[DFT-HSE06] zincblende zinc sulphide (space group F-43m, #216), Co at the Zn position (remark: this method missed its lab check): highest stable charge state = 0.00 e, lowest thermodynamically stable charge state = -1 e